{"formula": "the transition state of the gas-phase protolysis Sc(N(CH3)2)3 + N2H4 → Sc(N(CH3)2)2(NH2NH) + HN(CH3)2", "case": "singlet path", "xc": "ωB97X-D3(BJ)", "d(Sc–N) of the breaking bond [angstrom]": 2.17, "Sc–N Mayer BO (bond being broken)": 0.55, "d(H–N) of the breaking bond [angstrom]": 1.25, "H–N Mayer BO (bond being broken)": 0.52, "Sc-N distance (forming bond) [angstrom]": 2.28, "Mayer bond order of the forming Sc-N bond": 0.66}
{"formula": "gas-phase protolysis Sc(Me-amd)3 + CH3OH → Sc(Me-amd)2(CH3O) + HMe-amd", "case": "HMe-amd: N,N'-dimethylacetamidine, Me-amd: N,N'-dimethylacetamidinate", "xc": "ωB97X-D3(BJ)", "distance between the Sc and N atoms of the reacting bond in the first reactant [angstrom]": 2.18, "Mayer bond index for the Sc-N bond that reacts in the first reactant": 0.99, "Hirshfeld charge of Sc in the first reactant [e]": 0.50, "R_H–O (reacting bond in reactant 2) [angstrom]": 0.96, "Mayer bond order in reactant 2 of the H–O bond involved in the reaction": 0.98}